First-principles data

La4Cu2F (I4/mmm); DFT-r2SCAN; ρ_calc 6.31 g/cc; decomposition energy (negative if stable) 124 meV atom⁻¹; cohesive energy 4.32 eV atom⁻¹; N(EF) 0.55 per eV per atom
monoclinic AgGa(SeO4)2 (C2/m); DFT-HSE06; calculated bandgap 3.39 eV
tetragonal LaPtGa3 (I4mm); the Boltzmann equation for a metal (r²SCAN, scaled by Ziman's formula, with PBEsol's spin-orbit correction); phonon-limited resistivity at 77 K from the Ziman formula (r2SCAN, including any spin-orbit correction) 5.43 micro-ohm cm
rhombohedral Hf4GaC2N (R-3m), no spin; DFT-r2SCAN; heat of formation -1.21 eV atom⁻¹
orthorhombic Lu3TaO7 (C222_1); a fit to the RPA's screening (on r²SCAN's bands); range-separation parameter μ 1.45 Å⁻¹
(130) tetragonal TaMo4 surface (I4/m); DFT-r2SCAN; surface energy 3.03 J/m^2
monoclinic Sr2ZnMoO6 (P2_1/c); DFT-r2SCAN; B0 149 GPa
rhombohedral Mg2NiWO6 (R3); r²SCAN+U+rVV10 (remark: without LO-TO splitting); maximum zone-center phonon frequency (no LO-TO splitting) 820 cm-1
cubic Ti6PdIn (Pm-3); DFT-r2SCAN; net magnetization 0.00 μB per atom
cubic Rb2HgAsI6 (Fm-3m); r²SCAN+rVV10, from the Fermi surface; mean plasma frequency 2.79 eV
BaYCuS3 (Cmcm); AMSET without the carriers' screening of phonons (r²SCAN's bands fitted to HSE06's, with spin-orbit coupling); AMSET-calculated electron mobility μe at 600 K 11 cm2/V·s; (S²σ)_max (n-type, T = 600 K, AMSET) 3.6 μW/(cm K²); S (AMSET, ne = 10¹⁹ cm⁻³, T = 600 K) -320 μV/K; peak n-type ZT at 600 K with an assumed lattice thermal conductivity 0.17; AMSET electron mobility along the second-best axis at 600 K 8 cm2/V·s; intrinsic electron–polar-phonon scattering rate at 600 K 288.6 per ps
tetragonal MgCd2ZnTe4 (I-4); r²SCAN+rVV10, Reuss's bound at 300 K; r2SCAN+rVV10 bulk modulus (Reuss average) at 300 K 42.6 GPa
orthorhombic Cs2AgTaTe4 (Fddd); AMSET without the carriers' screening of phonons (r²SCAN's bands fitted to HSE06's, with spin-orbit coupling); ratio of POP to total scattering rate for holes in the pristine crystal at T = 900 K 96 %; best-to-worst-axis S²σ ratio at 900 K from AMSET, at the hole concentration that maximises the best-axis S²σ 51.7; peak thermoelectric power factor (PF) for holes along the most favorable axis calculated with AMSET at 900 K 7.1 μW/(cm K²); hole conductivity σp from AMSET (10¹⁹ holes/cm³, 900 K) 2 S/cm; μp from AMSET at 900 K and 10¹⁹ holes/cm³ 1 cm2/V·s
triclinic Ca4Ti4O11 (P1); r²SCAN+U; net magnetization 0.00 μB per atom
monoclinic La2Al2Pb3 (C2/m); DFT-r2SCAN; atomic volume 29.1 Å³ per atom
triclinic MnSb4O12 (P1); r²SCAN+U, Reuss's bound at 300 K; bulk modulus at 300 K (Reuss average, r2SCAN+U) 118.8 GPa
Ga3S (R-3m); r²SCAN+rVV10; ρ_calc 5.55 g/cc; decomposition energy (negative if stable) 209 meV atom⁻¹; cohesive energy 3.22 eV atom⁻¹; N(EF) 0.28 per eV per atom
monoclinic Al2Ge2O7 (C2/c); DFT-HSE06; minimum direct CB1–CB2 splitting near the CBM (HSE06, up to 5 eV) 1.97 eV
orthorhombic CsYHgSe3 (Cmcm); HSEsol, of the electrons alone, at long wavelengths; birefringence 0.399; index of refraction 2.337
Au2As2P (C2/m); DFT-r2SCAN; heat of formation -0.03 eV atom⁻¹
cubic Ge3P4 (P-43m); DFT-HSE06; BTE-calculated κ_latt in the direction of easiest heat flow at 300 K (DFT-HSE06) 24.71 W/(m·K)
cubic molybdenum (Im-3m); anisotropic Eliashberg theory in r²SCAN; anisotropic Eliashberg Tc (r2SCAN, with any spin-orbit correction) 1.0 K
Hf4PdCu (Cmmm), (001) surface; DFT-r2SCAN; surface energy 2.01 J/m^2
cubic MgCu4In (F-43m); DFT-r2SCAN; spin polarization P of the electric current (P < 0 for minority spin) 0.00 %; lowest intraband plasma frequency over all polarization directions 6.92 eV; maximum plasma frequency over all directions 6.92 eV; ρλ product 8.5 10⁻¹⁶ Ω m²; best-axis resistivity scaling figure of merit ρ0 × λ 8.5 10⁻¹⁶ Ω m²; highest ρλ among the transport axes 8.5 10⁻¹⁶ Ω m²
(013) orthorhombic RuIr3O8 surface (Immm); DFT-r2SCAN; work function Φ 5.69 eV
IrAs3O9 (C2/c); time-dependent r²SCAN; main peak position of the TDDFT energy-loss function 24.3 eV
monoclinic SrSnGeO5 (C2/c); r²SCANh (remark: without LO-TO splitting); maximum zone-center phonon frequency (no LO-TO splitting) 854 cm-1
orthorhombic Ti3NbC4 (Cmmm); r²SCAN+rVV10; ρ_calc 5.69 g/cc; decomposition energy (negative if stable) 1 meV atom⁻¹; cohesive energy 7.50 eV atom⁻¹; N(EF) 0.22 per eV per atom
NiTeO3 (Pnma); Boltzmann equation in r²SCAN+U; mean relative phonon linewidth at 300 K (r2SCAN+U) 2.5 %
(122) orthorhombic TaNb12Al3 surface (Pmmm); DFT-r2SCAN; surface energy 2.32 J/m^2
TiMoN2 (P63/mmc), temperature: 300; DFT-r2SCAN; four-phonon (4ph) share of scattering among the phonons responsible for heat transport at 300 K from the Peierls–Boltzmann equation in r2SCAN 10.5 %; phonon mean free path at 50% cumulative lattice thermal conductivity at 300 K (BTE, r2SCAN) 12.9 nm
trigonal EuCd2I6 (P-31m); r²SCAN+rVV10 (remark: the magnetic order is undecided); net magnetization 0.78 μB per atom